amorphous InGaZnO4 (cooled at 3 K/ps), O atom (bonded to 3 Ga; 3.94 Å from the defect) at interstitial H (charge +1; as a hydroxyl; nearest metals Ga at 2.3 Å, Zn at 2.4 Å, Zn at 2.5 Å, Ga at 2.6 Å and Zn at 3.2 Å) by r2SCAN (remark: not checked against measurements; a learned potential made the glass; without the cell's charged background, about 0.2 eV higher per unit of positive charge; with the core hole its sign may differ) => initial-state O 1s core-level binding energy shift relative to the O average in the defect-free film 0.32 eV, change in the atom's initial-state O 1s binding energy on introducing the defect -0.02 eV